crystal & space group & system & method & remark & result & lab value \\
\hline
Ga₆N₃P₂As & P3m1 & +1.2% biaxial strain in the (0001) plane & GGA-PBEsol & - & DOS within ~0.4 eV of EF 0.077 states/eV per atom; energy relative to the unstrained structure 2.832 meV/atom; half-trace of the in-plane stress tensor (compression negative) 2.455 GPa & - \\
Sr5Si3 & I4/mcm & +1% biaxial strain in the (001) plane & GGA-PBE & doubtful & DOS within ~0.4 eV of EF 0.486 states/eV per atom & - \\
CSi₂ & C2/m & - & vdW-DF & - & DOS within ~0.4 eV of EF 0.291 states/eV per atom & - \\
W₃MoGe₃Si₅ & Cm & -1.6% uniaxial strain along [001] & SCAN & - & DOS within ~0.4 eV of EF 0.142 states/eV per atom & - \\
VW2MoSi8 & P2/m & -2% biaxial strain in the (010) plane & GGA-PBE & - & DOS within ~0.4 eV of EF 0.249 states/eV per atom; energy relative to the unstrained structure 19.45 meV/atom; half-trace of the in-plane stress tensor (compression negative) -11.98 GPa & - \\
Ta₃AlC₂ MAX phase & - & -1% biaxial strain in the (0001) plane & WC & - & DOS within ~0.4 eV of EF 0.178 states/eV per atom & - \\
RhPtO₄ & Pmmm & -1.2% biaxial strain in the (001) plane & optB88-vdW & - & DOS within ~0.4 eV of EF 0.544 states/eV per atom & - \\
AlB₂As₃ & Amm2 & - & PBE+D3(BJ) & doubtful & DOS within ~0.4 eV of EF 0.095 states/eV per atom & - \\
MnNbO4 & P2/c & - & GGA-PBEsol & not the ground state & DOS within ~0.4 eV of EF 0.272 states/eV per atom; spin polarization near the Fermi level 91.92 %; largest local spin magnetic moment μ_spin 3.081 Bohr magnetons & - \\
TiTa5Ru6 & P2/m & -3% biaxial strain in the (010) plane & GGA-PBE & - & DOS within ~0.4 eV of EF 0.632 states/eV per atom; energy relative to the unstrained structure 37.68 meV/atom; half-trace of the in-plane stress tensor (compression negative) -13.34 GPa & - \\
ZrNbRu₂Si₂ & Pm & at 4 GPa & vdW-DF-C09 & - & DOS within ~0.4 eV of EF 0.616 states/eV per atom & - \\
Mo₃CB₂ & Amm2 & - & r2SCAN meta-GGA & - & DOS within ~0.4 eV of EF 0.443 states/eV per atom & - \\
Ru₃WO₈ & R3̄ & +0.8% biaxial strain in the (0001) plane & GGA-PBE & - & DOS within ~0.4 eV of EF 0.638 states/eV per atom & - \\
AuCuSn₂ & P3m1 & -3.6% biaxial strain in the (0001) plane, other dimensions held & r2SCAN meta-GGA & - & DOS within ~0.4 eV of EF 0.298 states/eV per atom; energy relative to the unstrained structure 39.95 meV/atom; half-trace of the in-plane stress tensor (compression negative) -9.041 GPa & - \\
InGaTeSe & P2/m & at 3 GPa & r2SCAN meta-GGA & - & DOS within ~0.4 eV of EF 0.346 states/eV per atom & - \\
Ag₉InSn₂ & P6̄m2 & - & GGA-PBE & - & DOS within ~0.4 eV of EF 0.318 states/eV per atom & - \\
Ti8CN3 & C222 & +1.2% biaxial strain in the (001) plane & GGA-PBE & - & DOS within ~0.4 eV of EF 0.526 states/eV per atom & - \\
WTi3Se2Te6 & P3m1 & - & revPBE & - & DOS within ~0.4 eV of EF 0.564 states/eV per atom & - \\
Si8C7Ge & Pm & +2% biaxial strain in the (100) plane, other dimensions held & GGA-PBEsol & - & DOS within ~0.4 eV of EF 0.080 states/eV per atom; half-trace of the in-plane stress tensor (compression negative) 8.517 GPa & - \\
Sr3Ru2O7 & I4/mmm & -0.75% uniaxial strain along [110] & GGA-PBE & - & DOS within ~0.4 eV of EF 0.402 states/eV per atom; spin polarization near the Fermi level -26.42 %; largest local spin magnetic moment μ_spin 1.350 Bohr magnetons; energy relative to the unstrained structure 0.509 meV/atom; uniaxial stress σ (positive in tension) -1.208 GPa & - \\
Mg₂CeCu₉ & P6₃/mmc & -1% biaxial strain in the (11-20) plane & r2SCAN meta-GGA & - & DOS within ~0.4 eV of EF 0.762 states/eV per atom & - \\
Ru₃Fe₃S₈ & R3̄m & - & GGA-PBEsol & - & DOS within ~0.4 eV of EF 1.038 states/eV per atom; spin polarization near the Fermi level -25.88 %; largest local spin magnetic moment μ_spin 1.859 Bohr magnetons & - \\
Ba₂LaCu₂TlO₇ & Pmm2 & -0.5% uniaxial strain along [001] & r2SCAN meta-GGA & doubtful & DOS within ~0.4 eV of EF 0.131 states/eV per atom & - \\
BaLaCd₁₀ & Pmmm & - & GGA-PBEsol & - & DOS within ~0.4 eV of EF 0.531 states/eV per atom & - \\
W₃PtS₂Se₆ & P3m1 & - & PBE+D3(BJ) & - & DOS within ~0.4 eV of EF 0.232 states/eV per atom; arithmetic mean of the Voigt and Reuss shear moduli 37.23 GPa; modulus of elasticity (Hill average) 90.36 GPa; single-crystal elastic constant C11 167.0 GPa; single-crystal elastic constant C12 33.58 GPa; single-crystal elastic constant C13 17.16 GPa & - \\
FePt₂Ni₉ & Cmmm & - & LAK & - & DOS within ~0.4 eV of EF 0.851 states/eV per atom; spin polarization near the Fermi level -68.04 %; largest local spin magnetic moment μ_spin 3.254 Bohr magnetons & - \\
LiNiP2O7 & C2 & +1.6% biaxial strain in the (100) plane, other dimensions held & GGA-PBEsol & - & DOS within ~0.4 eV of EF 0.311 states/eV per atom; spin polarization near the Fermi level 28.15 %; largest local spin magnetic moment μ_spin 0.850 Bohr magnetons; energy relative to the unstrained structure 4.649 meV/atom; half-trace of the in-plane stress tensor (compression negative) 4.416 GPa & - \\
Nb₆AlSiC₄ & P6̄m2 & - & GGA-PBEsol & - & DOS within ~0.4 eV of EF 0.371 states/eV per atom & - \\
MnTe & Cmcm & - & rVV10 & - & DOS within ~0.4 eV of EF 0.699 states/eV per atom; largest local spin magnetic moment μ_spin 3.571 Bohr magnetons & MnTe (NiAs type, P63/mmc): ordered moment = 5 μB (for Mn) \\
NbW & Cmmm & - & GGA-PBEsol & - & DOS within ~0.4 eV of EF 0.695 states/eV per atom & - \\
NbSi6C7 & R3m & - & r2SCAN+rVV10 & - & DOS within ~0.4 eV of EF 0.158 states/eV per atom & - \\
Ru₂CoNiSi₈ & P2/m & - & DFT-LDA & - & DOS within ~0.4 eV of EF 0.368 states/eV per atom & - \\